Calculations on Cd4S3Te in Pmn21, orthorhombic with Stillinger-Weber (force field) yield a modulus of rigidity (Hill average) of 34.19 GPa, an E_Hill of 85.20 GPa, a maximum zone-centre vibrational frequency of the computational cell of 374.2 cm⁻¹, an isotropic Poisson ratio (VRH) of 0.246, a polycrystalline longitudinal sound velocity of 4.419 km s⁻¹ and a polycrystalline transverse sound velocity of 2.565 km s⁻¹.

With PET-OMat-S (machine-learned potential), we obtain for PtCo3Al4 in P4/mmm a modulus of rigidity (Hill average) of 88.41 GPa, an E_Hill of 227.5 GPa, an elastic stiffness coefficient c11 of 301.0 GPa, an elastic stiffness coefficient c12 of 84.94 GPa, an elastic stiffness coefficient c13 of 149.4 GPa and an elastic stiffness coefficient c33 of 228.3 GPa.

Calculations on In6PAs2Sb3 in P3m1, trigonal with PET-MAD-S 1.6 (machine-learned potential) yield a modulus of rigidity (Hill average) of 22.49 GPa, an E_Hill of 58.56 GPa, an elastic stiffness coefficient c11 of 82.56 GPa, an elastic stiffness coefficient c12 of 33.35 GPa, an elastic stiffness coefficient c13 of 29.87 GPa and an elastic stiffness coefficient c33 of 92.65 GPa.

With PBEsol, we obtain for CaSnSi2O7 in C2, monoclinic a modulus of rigidity (Hill average) of 61.70 GPa, an E_Hill of 161.5 GPa, an isotropic Poisson ratio (VRH) of 0.309, a polycrystalline longitudinal sound velocity of 7.384 km s⁻¹ and a polycrystalline transverse sound velocity of 3.882 km s⁻¹.

With PBEsol, we obtain for Ra4TeSeF4 in Cmmm a modulus of rigidity (Hill average) of 18.60 GPa, an E_Hill of 48.53 GPa, a maximum zone-centre vibrational frequency of the computational cell of 272.0 cm⁻¹, a ΔE_mix vs. I4/mmm Ra2TeF2 and I4/mmm Ra2SeF2 of 9.063 meV/atom, an isotropic Poisson ratio (VRH) of 0.305 and a polycrystalline longitudinal sound velocity of 3.007 km s⁻¹.

Calculations on BaCuSn in P-6m2, hexagonal with SevenNet-0 (machine-learned potential) yield a modulus of rigidity (Hill average) of 13.67 GPa, an E_Hill of 36.68 GPa, an elastic stiffness coefficient c11 of 61.87 GPa, an elastic stiffness coefficient c12 of 36.96 GPa, an elastic stiffness coefficient c13 of 26.52 GPa and an elastic stiffness coefficient c33 of 49.21 GPa.

With PET-OMat-S (machine-learned potential), we obtain for Fe5CoTe6 in R-3, rhombohedral a modulus of rigidity (Hill average) of 29.80 GPa, an E_Hill of 69.09 GPa, a maximum zone-centre vibrational frequency of the computational cell of 194.4 cm⁻¹, a ΔE_mix vs. P63/mmc CoTe and P63/mmc FeTe of 4.765 meV/atom, an isotropic Poisson ratio (VRH) of 0.159 and a polycrystalline longitudinal sound velocity of 3.013 km s⁻¹.

Calculations on CaSc2PdPt in Cmcm, orthorhombic with PET-MAD-S 1.6 (machine-learned potential) yield a modulus of rigidity (Hill average) of 22.57 GPa, an E_Hill of 61.65 GPa, an isotropic Poisson ratio (VRH) of 0.366, a polycrystalline longitudinal sound velocity of 4.101 km s⁻¹, a polycrystalline transverse sound velocity of 1.887 km s⁻¹ and a Debye temperature Θ_D from the average sound velocity of 223.9 K.

Calculations on Sr4Zn in Pm-3m, cubic with WC yield a modulus of rigidity (Hill average) of 5.51 GPa, an elastic stiffness coefficient c44 of 6.01 GPa and a polycrystalline transverse sound velocity of 1.309 km s⁻¹.

Calculations on NaLiLaScTe4 in P2/m, monoclinic with PET-OMat-S (machine-learned potential) yield a modulus of rigidity (Hill average) of 16.69 GPa, an E_Hill of 42.09 GPa, a maximum zone-centre vibrational frequency of the computational cell of 220.2 cm⁻¹, an isotropic Poisson ratio (VRH) of 0.261, a polycrystalline longitudinal sound velocity of 3.235 km s⁻¹ and a polycrystalline transverse sound velocity of 1.839 km s⁻¹.

With PET-OMat-S (machine-learned potential), we obtain for LiVTe2 in P63/mmc, hexagonal a modulus of rigidity (Hill average) of 25.78 GPa, an E_Hill of 63.90 GPa, an elastic stiffness coefficient c11 of 73.36 GPa, an elastic stiffness coefficient c12 of 23.19 GPa, an elastic stiffness coefficient c13 of 25.55 GPa and an elastic stiffness coefficient c33 of 72.20 GPa.

Calculations on SnCd6S3Te4 in Imm2, orthorhombic with PET-MAD-S 1.6 (machine-learned potential) yield a modulus of rigidity (Hill average) of 13.97 GPa, an E_Hill of 37.25 GPa, an isotropic Poisson ratio (VRH) of 0.333, a polycrystalline longitudinal sound velocity of 2.987 km s⁻¹, a polycrystalline transverse sound velocity of 1.496 km s⁻¹ and a Debye temperature Θ_D from the average sound velocity of 167.4 K.